DFT results

r2SCAN gives Ti3Au5 in P4/mmm, No. 123 (shear strain of +2.25% between the [001] and [100] directions) a magnetic moment per atom of 0.30 Bohr magnetons per atom.
HSEsol predicts that beta-oxygen in R-3m, No. 166 ((0001)-plane biaxial strain: +1%) has a magnetic moment per atom of 1.00 Bohr magnetons per atom.